| Formula | System | Theory | Remark | Result |
|---|---|---|---|---|
| F-terminated α-cristobalite SiO2(101) (4.9 F nm⁻²) | etch step (*O)SiF3 + CF4(g) → *OCF3 + SiF4(g) (CF4 breaking the last Si-O back bond; once the site has reacted with 2 HF), cell area 1.63 nm² | RPBE//r2SCAN+rVV10 | r2SCAN+rVV10 missed its lab check on barriers | E(TS) − E(adsorbed reactants) 4.11 eV; E(TS) − E(separated reactants) 4.43 eV; reverse barrier height measured from the adsorbed product state 4.31 eV; overall Ea (max. rise from any state to a later one, incl. desorption) 4.43 eV |
| bare Si(100) with tilted surface dimers in a p(2×2) arrangement | etch step Cl2(g) → 2 Cl (each on 1 Si) (Cl2 breaking its Cl-Cl bond), 1.18 nm² supercell | r2SCAN+rVV10 | not checked against measurements; no saddle was found | activation energy from the initial state 0.00 eV |